DFT results

Crystal  Symmetry  Case  Functional  Remark  Result  observed
Ga3AlAs4  I-42m  +0.5% biaxial strain in the (100) plane  r2SCAN  -  lattice constant c 11.39 Å; density 4.855 g/cm³; mean distance to the nearest neighbour 2.459 Å; shortest distance from As to its first shell of neighbours 2.458 Å; longest distance from As to its first shell of neighbours 2.461 Å; strain normal to the (100) plane -0.445 %  -
n = 3 Ruddlesden–Popper Ti<sub>3</sub>Sr<sub>4</sub>O<sub>10</sub>  -  ε_[100] = +1.6%, uniaxial  PBEsol  -  lattice constant c 27.92 Å; density 5.068 g/cm³; mean distance to the nearest neighbour 2.100 Å; shortest distance from O to its first shell of neighbours 1.935 Å; longest distance from O to its first shell of neighbours 1.978 Å; mean transverse strain -0.356 %  unstrained Ti3Sr4O10 (Ruddlesden-Popper, I4/mmm): a = 3.9, c = 28.1 Å
Pb4SnS3Se2  I4mm  +1% uniaxial strain along [100]  r2SCAN  -  lattice constant c 30.27 Å; density 7.221 g/cm³; mean distance to the nearest neighbour 2.892 Å; shortest distance from Sn to its first shell of neighbours 2.739 Å; longest distance from Sn to its first shell of neighbours 3.264 Å; mean transverse strain -0.301 %  -
cerium iron iridium phosphide CeFeIrP<sub>2</sub>  I-4m2  -  PBE  doubtful  lattice constant c 10.65 Å  -